Computed values

According to HSE06 on r2SCAN geometries, an O atom (neighbours Ga at 1.87 Å (which has 3 O), In at 2.12 Å (4 O), In at 2.16 Å (4 O); 1.98 Å from the defect) at an O vacancy (charge +1; the missing O was bonded to 1 In, 1 Ga and 1 Zn; nearest metals Ga at 1.5 Å, Zn at 2.0 Å, In at 2.4 Å, Zn at 3.0 Å and In at 3.6 Å) in underdense amorphous InGaZnO4 of density 5.24 g/cm³ (remark: not checked against measurements; a learned potential made the glass; this form is never the stable one in HSE06) has a one-third of the trace of the ¹⁷O hyperfine tensor of -54.5 MHz, a smallest-magnitude principal value of the ¹⁷O hyperfine tensor of -42.0 MHz, an intermediate-magnitude principal component of the oxygen-17 hyperfine interaction of -42.8 MHz and a largest-magnitude principal component of the oxygen-17 hyperfine interaction of -78.8 MHz.